formula & space group & case & method & remark & result \\
\hline
rhombohedral silver hexafluoroarsenate (AgAsF$_6$) & R-3 & p-type transport & HSE06 + spin-orbit coupling & The holes are so heavy that they may hop rather than move in bands, which the calculation assumes & thermopower at 600 K for a doping level of 1e+18 cm⁻³ 897 μV/K; thermopower at 600 K for a doping level of 1e+19 cm⁻³ 698 μV/K; thermopower at 600 K for a doping level of 1e+20 cm⁻³ 500 μV/K; thermopower at 600 K for a doping level of 1e+21 cm⁻³ 300 μV/K \\
orthorhombic KSr$_4$B$_3$O$_9$ & Ama2 & p-type transport & HSE06 + spin-orbit coupling & The holes are so heavy that they may hop rather than move in bands, which the calculation assumes & thermopower at 600 K for a doping level of 1e+18 cm⁻³ 755 μV/K; thermopower at 600 K for a doping level of 1e+19 cm⁻³ 556 μV/K; thermopower at 600 K for a doping level of 1e+20 cm⁻³ 358 μV/K; thermopower at 600 K for a doping level of 1e+21 cm⁻³ 154 μV/K \\
tetragonal AgTbSe$_2$ & I4$_1$md & mobile electrons & DFT-HSE06 & - & thermopower at 600 K for a doping level of 1e+18 cm⁻³ -395 μV/K; thermopower at 600 K for a doping level of 1e+19 cm⁻³ -209 μV/K; thermopower at 600 K for a doping level of 1e+20 cm⁻³ -107 μV/K; thermopower at 600 K for a doping level of 1e+21 cm⁻³ -99 μV/K \\
monoclinic InBiSeS$_2$ & P2$_1$/m & mobile electrons & r2SCAN + spin-orbit coupling & The undoped crystal's own electrons and holes change the coefficient by 10 μV/K or more up to 10¹⁸ per cm³ at 900 K, and the second set's often at heavier doping and lower temperature too. Those values hang on the gap, and on giving electrons and holes the same relaxation time. r2SCAN usually makes a gap too narrow. HSE06 gives these bands a gap of 1.35 eV & thermopower at 600 K for a doping level of 1e+18 cm⁻³ -528 μV/K; thermopower at 600 K for a doping level of 1e+19 cm⁻³ -332 μV/K; thermopower at 600 K for a doping level of 1e+20 cm⁻³ -159 μV/K; thermopower at 600 K for a doping level of 1e+21 cm⁻³ -38 μV/K \\
rhombohedral ZrBi$_2$CaO$_6$ & R3 & p-type transport & HSE06 + spin-orbit coupling & The holes are so heavy that they may hop rather than move in bands, which the calculation assumes & thermopower at 600 K for a doping level of 1e+18 cm⁻³ 800 μV/K; thermopower at 600 K for a doping level of 1e+19 cm⁻³ 602 μV/K; thermopower at 600 K for a doping level of 1e+20 cm⁻³ 403 μV/K; thermopower at 600 K for a doping level of 1e+21 cm⁻³ 205 μV/K \\
InGa3N4 & P3m1 & electrons & HSE06 + spin-orbit coupling & - & thermopower at 600 K for a doping level of 1e+18 cm⁻³ -360 μV/K; thermopower at 600 K for a doping level of 1e+19 cm⁻³ -176 μV/K; thermopower at 600 K for a doping level of 1e+20 cm⁻³ -55 μV/K \\
brenkite (Ca$_2$CO$_3$F$_2$) & - & p-type transport & HSE06 + spin-orbit coupling & The holes are so heavy that they may hop rather than move in bands, which the calculation assumes & thermopower at 600 K for a doping level of 1e+18 cm⁻³ 870 μV/K; thermopower at 600 K for a doping level of 1e+19 cm⁻³ 672 μV/K; thermopower at 600 K for a doping level of 1e+20 cm⁻³ 473 μV/K; thermopower at 600 K for a doping level of 1e+21 cm⁻³ 272 μV/K \\
C4H10CaN2O10 & C2/c & holes & HSE06 + spin-orbit coupling & The holes are so heavy that they may hop rather than move in bands, which the calculation assumes & thermopower at 600 K for a doping level of 1e+18 cm⁻³ 762 μV/K; thermopower at 600 K for a doping level of 1e+19 cm⁻³ 564 μV/K; thermopower at 600 K for a doping level of 1e+20 cm⁻³ 364 μV/K; thermopower at 600 K for a doping level of 1e+21 cm⁻³ 158 μV/K \\
monoclinic AgY$_2$P$_2$O & C2/m & mobile electrons & r2SCAN + spin-orbit coupling & The undoped crystal's own electrons and holes change the coefficient by 10 μV/K or more up to 10¹⁹ per cm³ at 300 K, up to 10²⁰ at 600 K and up to 10²⁰ at 900 K, and the second set's often at heavier doping and lower temperature too. Those values hang on the gap, and on giving electrons and holes the same relaxation time. r2SCAN usually makes a gap too narrow. HSE06 gives these bands a gap of 0.35 eV & thermopower at 600 K for a doping level of 1e+18 cm⁻³ -14 μV/K; thermopower at 600 K for a doping level of 1e+19 cm⁻³ -66 μV/K; thermopower at 600 K for a doping level of 1e+20 cm⁻³ -136 μV/K; thermopower at 600 K for a doping level of 1e+21 cm⁻³ -32 μV/K \\
orthorhombic strontium hexafluorozirconate (SrZrF$_6$) & Cmme & p-type transport & HSE06 + spin-orbit coupling & - & thermopower at 600 K for a doping level of 1e+18 cm⁻³ 794 μV/K; thermopower at 600 K for a doping level of 1e+19 cm⁻³ 596 μV/K; thermopower at 600 K for a doping level of 1e+20 cm⁻³ 398 μV/K; thermopower at 600 K for a doping level of 1e+21 cm⁻³ 207 μV/K \\
Bi3InS6 & Cmc21 & electrons & r2SCAN + spin-orbit coupling & The undoped crystal's own electrons and holes change the coefficient by 10 μV/K or more up to 10¹⁸ per cm³ at 900 K, and the second set's often at heavier doping and lower temperature too. Those values hang on the gap, and on giving electrons and holes the same relaxation time. r2SCAN usually makes a gap too narrow. HSE06 gives these bands a gap of 1.46 eV & thermopower at 600 K for a doping level of 1e+18 cm⁻³ -656 μV/K; thermopower at 600 K for a doping level of 1e+19 cm⁻³ -458 μV/K; thermopower at 600 K for a doping level of 1e+20 cm⁻³ -264 μV/K; thermopower at 600 K for a doping level of 1e+21 cm⁻³ -89 μV/K \\
6R-calcium disilicide & - & mobile electrons & r2SCAN + spin-orbit coupling & The undoped crystal's own electrons and holes change the coefficient by 10 μV/K or more up to 10²¹ per cm³ at 300 K, up to 10²¹ at 600 K and up to 10²¹ at 900 K, and the second set's often at heavier doping and lower temperature too. Those values hang on the overlap, and on giving electrons and holes the same relaxation time. r2SCAN can close a real gap. HSE06 gives these bands no gap & thermopower at 600 K for a doping level of 1e+18 cm⁻³ -20 μV/K; thermopower at 600 K for a doping level of 1e+19 cm⁻³ -20 μV/K; thermopower at 600 K for a doping level of 1e+20 cm⁻³ -20 μV/K; thermopower at 600 K for a doping level of 1e+21 cm⁻³ -15 μV/K \\